Calculated properties

With TM, we obtain for a S-for-O substitution (6-fold site) in CsNaTiO₃ (space group Cmcm, no. 63) (1 in 18) (remark: doubtful: it includes the strain energy of another functional's geometry) a substitution energy of 3.61 eV.